Computed values

Ga8TeSe3S4 in No. 1, substitutional P on the Se site (site 2 of 3), on 1 of 6 sublattice sites by r2SCAN+D3(BJ) → unit-cell parameter a 3.725 Å, unit-cell parameter b 6.429 Å, lattice constant c 16.07 Å, average nearest-neighbor distance at the 3-coordinate dopant site 2.300 Å, relative change in volume per atom -1.913 %
Mn3PtNi4 in Cmmm by r2SCAN → unit-cell parameter a 5.389 Å, unit-cell parameter b 10.78 Å, lattice constant c 3.423 Å
IrPt5Pd4Si5 in No. 5, long dopant–dopant distance by r2SCAN → unit-cell parameter a 5.687 Å, unit-cell parameter b 28.27 Å, lattice constant c 5.689 Å, minimum Ir–Ir separation 5.664 Å
FeGa in R-3m, Si substituting for Ga (site 1 of 3), 1 in 13 by r2SCAN → unit-cell parameter a 12.42 Å, lattice constant c 7.666 Å, average nearest-neighbor distance at the 12-coordinate dopant site 2.488 Å, relative change in volume per atom -1.193 %
Ba2MgAu4Si3 in No. 115 by r2SCAN → unit-cell parameter a 4.550 Å, lattice constant c 10.58 Å
Pb16Sn8S19BrSe4 in No. 8 by rVV10 → unit-cell parameter a 12.18 Å, unit-cell parameter b 17.09 Å, lattice constant c 12.80 Å
In2Al3PAs4 in No. 160 by r2SCAN → unit-cell parameter a 4.103 Å, lattice constant c 50.45 Å
HfPtSe2Te2, ultrathin sheet by r2SCAN → unit-cell parameter a 3.850 Å, unit-cell parameter b 6.466 Å, thickness t measured between outermost atomic centres 3.372 Å
Ti5V7 in No. 164 by r2SCAN → unit-cell parameter a 5.030 Å, lattice constant c 8.221 Å
scheelite-type lanthanum orthoarsenate, substitutional Sb on the As site, on 1 of 10 sublattice sites by HSE06 → unit-cell parameter a 5.209 Å, lattice constant c 11.85 Å, average nearest-neighbor distance at the 4-coordinate dopant site 1.873 Å, relative change in volume per atom 0.915 %
aluminium in No. 139 by r2SCAN → unit-cell parameter a 2.797 Å, lattice constant c 4.055 Å
In4Al3P4As3 in Cm by r2SCAN → unit-cell parameter a 7.109 Å, unit-cell parameter b 4.105 Å, lattice constant c 23.61 Å